DFT results

am-InGaZnO₄, In atom (bonded to 5 O; 3.08 Å from the defect) at interstitial H (charge -1; as H on metal; nearest metals Zn at 1.6 Å, Ga at 1.8 Å, Ga at 2.7 Å, In at 3.1 Å and Ga at 3.3 Å)
functional: HSE06 on r2SCAN geometries
remark: such values missed their lab check, which had only other elements; a learned potential made the glass; usually not the lowest form at this charge
C_Q(¹¹⁵In): -229 MHz